{"formula": "orthorhombic BaSi2", "sg": "Pnma", "case": "n-type carriers", "xc": "HSE06 with spin–orbit coupling", "Seebeck coefficient at 900 K (doping 1e+18 per cm³) [μV/K]": -722, "Seebeck coefficient at 900 K (doping 1e+19 per cm³) [μV/K]": -534, "Seebeck coefficient at 900 K (doping 1e+20 per cm³) [μV/K]": -339, "Seebeck coefficient at 900 K (doping 1e+21 per cm³) [μV/K]": -158}
{"formula": "half-Heusler TmNiSb", "case": "holes in the valence band", "xc": "HSE06", "Seebeck coefficient at 900 K (doping 1e+18 per cm³) [μV/K]": 69, "Seebeck coefficient at 900 K (doping 1e+19 per cm³) [μV/K]": 164, "Seebeck coefficient at 900 K (doping 1e+20 per cm³) [μV/K]": 194, "Seebeck coefficient at 900 K (doping 1e+21 per cm³) [μV/K]": 68}
{"formula": "Ca5Ge3O11", "sg": "P-1", "case": "n-type carriers", "xc": "r2SCAN with spin–orbit coupling", "Seebeck coefficient at 900 K (doping 1e+18 per cm³) [μV/K]": -541, "Seebeck coefficient at 900 K (doping 1e+19 per cm³) [μV/K]": -344, "Seebeck coefficient at 900 K (doping 1e+20 per cm³) [μV/K]": -160}
{"formula": "cubic TiS2", "case": "n-type carriers", "xc": "r2SCAN with spin–orbit coupling", "remark": "The undoped crystal's own electrons and holes change the coefficient by 10 μV/K or more up to 10¹⁹ per cm³ at 300 K, up to 10²⁰ at 600 K and up to 10²⁰ at 900 K, and the second set's often at heavier doping and lower temperature too. Those values, of which some even have their sign reversed, hang on the gap, and on giving electrons and holes the same relaxation time. r2SCAN usually makes a gap too narrow. HSE06 gives these bands a gap of 0.23 eV", "Seebeck coefficient at 900 K (doping 1e+18 per cm³) [μV/K]": 11, "Seebeck coefficient at 900 K (doping 1e+19 per cm³) [μV/K]": 5, "Seebeck coefficient at 900 K (doping 1e+20 per cm³) [μV/K]": -50, "Seebeck coefficient at 900 K (doping 1e+21 per cm³) [μV/K]": -98}
{"formula": "DyAl3(BO3)4", "sg": "R32", "case": "electrons", "xc": "HSE06", "Seebeck coefficient at 900 K (doping 1e+18 per cm³) [μV/K]": -773, "Seebeck coefficient at 900 K (doping 1e+19 per cm³) [μV/K]": -574, "Seebeck coefficient at 900 K (doping 1e+20 per cm³) [μV/K]": -376, "Seebeck coefficient at 900 K (doping 1e+21 per cm³) [μV/K]": -175}
{"formula": "ordered HgGeAs1.5P0.5", "sg": "C2", "case": "holes in the valence band", "xc": "r2SCAN with spin–orbit coupling", "remark": "The undoped crystal's own electrons and holes change the coefficient by 10 μV/K or more up to 10¹⁹ per cm³ at 300 K, up to 10¹⁹ at 600 K and up to 10²⁰ at 900 K, and the second set's often at heavier doping and lower temperature too. Those values, of which some even have their sign reversed, hang on the gap, and on giving electrons and holes the same relaxation time. r2SCAN usually makes a gap too narrow. HSE06 gives these bands a gap of 0.04 eV", "Seebeck coefficient at 900 K (doping 1e+18 per cm³) [μV/K]": -36, "Seebeck coefficient at 900 K (doping 1e+19 per cm³) [μV/K]": 30, "Seebeck coefficient at 900 K (doping 1e+20 per cm³) [μV/K]": 193, "Seebeck coefficient at 900 K (doping 1e+21 per cm³) [μV/K]": 102}
{"formula": "ordered Mg0.25Hg0.5Cd0.25Te", "sg": "I-42m", "case": "holes in the valence band", "xc": "HSE06 with spin–orbit coupling", "Seebeck coefficient at 900 K (doping 1e+18 per cm³) [μV/K]": 573, "Seebeck coefficient at 900 K (doping 1e+19 per cm³) [μV/K]": 420, "Seebeck coefficient at 900 K (doping 1e+20 per cm³) [μV/K]": 230, "Seebeck coefficient at 900 K (doping 1e+21 per cm³) [μV/K]": 89}
{"formula": "CsTbS2", "sg": "P63/mmc", "case": "n-type carriers", "xc": "HSE06", "Seebeck coefficient at 900 K (doping 1e+18 per cm³) [μV/K]": -654, "Seebeck coefficient at 900 K (doping 1e+19 per cm³) [μV/K]": -456, "Seebeck coefficient at 900 K (doping 1e+20 per cm³) [μV/K]": -261, "Seebeck coefficient at 900 K (doping 1e+21 per cm³) [μV/K]": -95}
{"formula": "Rb6Si2O7", "sg": "P21/c", "case": "electrons", "xc": "HSE06 with spin–orbit coupling", "Seebeck coefficient at 900 K (doping 1e+18 per cm³) [μV/K]": -528, "Seebeck coefficient at 900 K (doping 1e+19 per cm³) [μV/K]": -332, "Seebeck coefficient at 900 K (doping 1e+20 per cm³) [μV/K]": -151}
{"formula": "CaPt3O6", "sg": "Cmmm", "case": "holes", "xc": "r2SCAN with spin–orbit coupling", "remark": "The undoped crystal's own electrons and holes change the coefficient by 10 μV/K or more up to 10¹⁸ per cm³ at 300 K, up to 10²⁰ at 600 K and up to 10²⁰ at 900 K, and the second set's often at heavier doping and lower temperature too. Those values hang on the gap, and on giving electrons and holes the same relaxation time. r2SCAN usually makes a gap too narrow. HSE06 gives these bands a gap of 1.02 eV", "Seebeck coefficient at 900 K (doping 1e+18 per cm³) [μV/K]": 150, "Seebeck coefficient at 900 K (doping 1e+19 per cm³) [μV/K]": 156, "Seebeck coefficient at 900 K (doping 1e+20 per cm³) [μV/K]": 193, "Seebeck coefficient at 900 K (doping 1e+21 per cm³) [μV/K]": 123}
{"formula": "ZnGa2S4", "sg": "P-42m", "case": "n-type carriers", "xc": "HSE06 with spin–orbit coupling", "Seebeck coefficient at 900 K (doping 1e+18 per cm³) [μV/K]": -476, "Seebeck coefficient at 900 K (doping 1e+19 per cm³) [μV/K]": -285, "Seebeck coefficient at 900 K (doping 1e+20 per cm³) [μV/K]": -146}
{"formula": "Ca3(BH4)3(BO3)", "sg": "Cmc21", "case": "holes", "xc": "HSE06 with spin–orbit coupling", "Seebeck coefficient at 900 K (doping 1e+18 per cm³) [μV/K]": 746, "Seebeck coefficient at 900 K (doping 1e+19 per cm³) [μV/K]": 548, "Seebeck coefficient at 900 K (doping 1e+20 per cm³) [μV/K]": 350, "Seebeck coefficient at 900 K (doping 1e+21 per cm³) [μV/K]": 150}